| Crystal | Symmetry | System | Functional | Remark | Result |
|---|---|---|---|---|---|
| Sr3Al3TaSi2O14 | P321 | at 600 K | r2SCAN | - | κL 1.7 W m⁻¹ K⁻¹; isotopically pure κph 1.7 W m⁻¹ K⁻¹; lattice thermal conductivity at a grain size of 100 nm 1.6 W m⁻¹ K⁻¹; lattice heat diffusivity 0.60 mm²/s; isochoric heat capacity Cv 2.89 MJ/(m³ K); anharmonic phonon linewidth as a percentage of phonon frequency (weighted by heat capacity) 4.5 |
| rhombohedral MoSiP₃O₁₁ | R3̄c | at 300 K | r2SCAN+U | - | κL 4.2 W m⁻¹ K⁻¹; isotopically pure κph 4.2 W m⁻¹ K⁻¹; lattice thermal conductivity at a grain size of 100 nm 2.8 W m⁻¹ K⁻¹; lattice heat diffusivity 2.1 mm²/s; isochoric heat capacity Cv 1.95 MJ/(m³ K); anharmonic phonon linewidth as a percentage of phonon frequency (weighted by heat capacity) 1.5 |
| Bi2Ga2Al2O9 | Pbam | at 600 K | r2SCAN | - | phonon thermal conductivity along the a axis 2.8 W m⁻¹ K⁻¹; phonon thermal conductivity along b 3.2 W m⁻¹ K⁻¹; lattice part of the thermal conductivity along c 3.9 W m⁻¹ K⁻¹ |
| triclinic Rb₄PbO₄ | P1̄ | at 300 K | r2SCAN | - | phonon thermal conductivity along the a axis 0.92 W m⁻¹ K⁻¹; phonon thermal conductivity along b 0.76 W m⁻¹ K⁻¹; lattice part of the thermal conductivity along c 0.78 W m⁻¹ K⁻¹ |
| monoclinic ZnMnGa₄S₈ | C2 | at 300 K | r2SCAN | - | phonon thermal conductivity along the a axis 9.7 W m⁻¹ K⁻¹; phonon thermal conductivity along b 14 W m⁻¹ K⁻¹; lattice part of the thermal conductivity along c 8.9 W m⁻¹ K⁻¹ |
| calcium ferrite-type MgAl₂O₄ | - | at 600 K | r2SCAN | - | phonon thermal conductivity along the a axis 3.5 W m⁻¹ K⁻¹; phonon thermal conductivity along b 8.6 W m⁻¹ K⁻¹; lattice part of the thermal conductivity along c 3.8 W m⁻¹ K⁻¹ |
| monoclinic HfV₂F₈ | C2/m | at 300 K | r2SCAN+U | - | κL 4.9 W m⁻¹ K⁻¹; isotopically pure κph 4.9 W m⁻¹ K⁻¹; lattice thermal conductivity at a grain size of 100 nm 3.7 W m⁻¹ K⁻¹; lattice heat diffusivity 1.9 mm²/s; isochoric heat capacity Cv 2.64 MJ/(m³ K); anharmonic phonon linewidth as a percentage of phonon frequency (weighted by heat capacity) 2.8 |
| SrS2 | I4/mcm | at 300 K | r2SCAN | - | phonon thermal conductivity along the a axis 4.8 W m⁻¹ K⁻¹; phonon thermal conductivity along b 4.8 W m⁻¹ K⁻¹; lattice part of the thermal conductivity along c 4.3 W m⁻¹ K⁻¹ |
| hexagonal BaYbSi₄N₇ | P6₃mc | at 600 K | r2SCAN | - | phonon thermal conductivity along the a axis 5.5 W m⁻¹ K⁻¹; phonon thermal conductivity along b 5.5 W m⁻¹ K⁻¹; lattice part of the thermal conductivity along c 6.2 W m⁻¹ K⁻¹ |
| tetragonal Al₂GeSe | I4̄2d | at 300 K | r2SCAN | - | κL 23 W m⁻¹ K⁻¹; isotopically pure κph 24 W m⁻¹ K⁻¹; lattice thermal conductivity at a grain size of 100 nm 9.0 W m⁻¹ K⁻¹; lattice heat diffusivity 14 mm²/s; isochoric heat capacity Cv 1.57 MJ/(m³ K); anharmonic phonon linewidth as a percentage of phonon frequency (weighted by heat capacity) 0.75 |
| hexagonal NaSrP | P6̄2m | at 300 K | r2SCAN+rVV10 | - | κL 3.3 W m⁻¹ K⁻¹; isotopically pure κph 3.3 W m⁻¹ K⁻¹; lattice thermal conductivity at a grain size of 100 nm 2.3 W m⁻¹ K⁻¹; lattice heat diffusivity 2.1 mm²/s; isochoric heat capacity Cv 1.56 MJ/(m³ K); anharmonic phonon linewidth as a percentage of phonon frequency (weighted by heat capacity) 1.9 |
| monoclinic AuAsSe | Cm | at 600 K | r2SCAN+rVV10 | metallic, and in good metals electrons carry most of the heat; the lattice part leaves out scattering by electrons, so may be too high | κL 4.6 W m⁻¹ K⁻¹; isotopically pure κph 4.6 W m⁻¹ K⁻¹; lattice thermal conductivity at a grain size of 100 nm 3.4 W m⁻¹ K⁻¹; lattice heat diffusivity 2.5 mm²/s; isochoric heat capacity Cv 1.83 MJ/(m³ K); anharmonic phonon linewidth as a percentage of phonon frequency (weighted by heat capacity) 2.0 |
| orthorhombic CaTi₂O₅ | Pbam | at 300 K | r2SCAN | - | phonon thermal conductivity along the a axis 2.4 W m⁻¹ K⁻¹; phonon thermal conductivity along b 4.2 W m⁻¹ K⁻¹; lattice part of the thermal conductivity along c 3.6 W m⁻¹ K⁻¹ |
| orthorhombic ordered Ba₀.₇₅Sr₀.₂₅Te | Cmmm | at 300 K | r2SCAN+rVV10 | - | phonon thermal conductivity along the a axis 6.2 W m⁻¹ K⁻¹; phonon thermal conductivity along b 5.5 W m⁻¹ K⁻¹; lattice part of the thermal conductivity along c 6.6 W m⁻¹ K⁻¹ |
| triclinic LiV(PO₄)F | P1̄ | at 300 K | r2SCAN+U | - | κL 3.8 W m⁻¹ K⁻¹; isotopically pure κph 3.8 W m⁻¹ K⁻¹; lattice thermal conductivity at a grain size of 100 nm 3.1 W m⁻¹ K⁻¹; lattice heat diffusivity 1.5 mm²/s; isochoric heat capacity Cv 2.60 MJ/(m³ K); anharmonic phonon linewidth as a percentage of phonon frequency (weighted by heat capacity) 4.0 |
| orthorhombic MgZn₂S₃ | Imm2 | at 600 K | r2SCAN | - | phonon thermal conductivity along the a axis 8.3 W m⁻¹ K⁻¹; phonon thermal conductivity along b 7.2 W m⁻¹ K⁻¹; lattice part of the thermal conductivity along c 7.3 W m⁻¹ K⁻¹ |
| cubic PtIn₆Ga₂O₈ | Fm3̄m | at 600 K | r2SCAN | - | κL 5.3 W m⁻¹ K⁻¹; isotopically pure κph 5.3 W m⁻¹ K⁻¹; lattice thermal conductivity at a grain size of 100 nm 3.2 W m⁻¹ K⁻¹; lattice heat diffusivity 2.0 mm²/s; isochoric heat capacity Cv 2.66 MJ/(m³ K); anharmonic phonon linewidth as a percentage of phonon frequency (weighted by heat capacity) 4.6 |
| HfGeS4 | Cmc21 | at 600 K | r2SCAN+rVV10 | - | κL 4.8 W m⁻¹ K⁻¹; isotopically pure κph 4.9 W m⁻¹ K⁻¹; lattice thermal conductivity at a grain size of 100 nm 3.4 W m⁻¹ K⁻¹; lattice heat diffusivity 2.6 mm²/s; isochoric heat capacity Cv 1.86 MJ/(m³ K); anharmonic phonon linewidth as a percentage of phonon frequency (weighted by heat capacity) 2.1 |
| rhombohedral La₂OSeF₂ | R3̄m | at 600 K | r2SCAN | - | κL 1.8 W m⁻¹ K⁻¹; isotopically pure κph 1.8 W m⁻¹ K⁻¹; lattice thermal conductivity at a grain size of 100 nm 1.6 W m⁻¹ K⁻¹; lattice heat diffusivity 0.83 mm²/s; isochoric heat capacity Cv 2.18 MJ/(m³ K); anharmonic phonon linewidth as a percentage of phonon frequency (weighted by heat capacity) 6.1 |
| DyAgTe2 | P-421m | at 300 K | r2SCAN+rVV10 | - | phonon thermal conductivity along the a axis 1.2 W m⁻¹ K⁻¹; phonon thermal conductivity along b 1.2 W m⁻¹ K⁻¹; lattice part of the thermal conductivity along c 1.2 W m⁻¹ K⁻¹ |
| InP4N7 | Pmn21 | at 300 K | r2SCAN | - | phonon thermal conductivity along the a axis 4.7 W m⁻¹ K⁻¹; phonon thermal conductivity along b 8.0 W m⁻¹ K⁻¹; lattice part of the thermal conductivity along c 8.0 W m⁻¹ K⁻¹ |
| orthorhombic MnCoSi | Pnma | at 600 K | r2SCAN | metallic, and in good metals electrons carry most of the heat; by PBEsol, their part is 13 W/(m K) at 300 K; the lattice part leaves out scattering by electrons, so may be too high | phonon thermal conductivity along the a axis 5.1 W m⁻¹ K⁻¹; phonon thermal conductivity along b 6.4 W m⁻¹ K⁻¹; lattice part of the thermal conductivity along c 7.2 W m⁻¹ K⁻¹ |
| tetragonal Ba₄Bi₂O | I4mm | at 300 K | r2SCAN+rVV10 | - | κL 1.3 W m⁻¹ K⁻¹; isotopically pure κph 1.3 W m⁻¹ K⁻¹; lattice thermal conductivity at a grain size of 100 nm 1.1 W m⁻¹ K⁻¹; lattice heat diffusivity 1.2 mm²/s; isochoric heat capacity Cv 1.09 MJ/(m³ K); anharmonic phonon linewidth as a percentage of phonon frequency (weighted by heat capacity) 3.4 |
| tetragonal MgP₂ | P4₃2₁2 | at 300 K | r2SCAN | - | phonon thermal conductivity along the a axis 12 W m⁻¹ K⁻¹; phonon thermal conductivity along b 12 W m⁻¹ K⁻¹; lattice part of the thermal conductivity along c 8.3 W m⁻¹ K⁻¹ |